Calculated properties

| Crystal | Case | Theory | Mean interatomic distance of bonded Ir–Al pairs linking added atoms and substrate [Å] |
|---|---|---|---|
| fcc Ir(100) with one adsorbed Al atom per cell | 118 Å² surface cell | DFT-r2SCAN | 2.48 |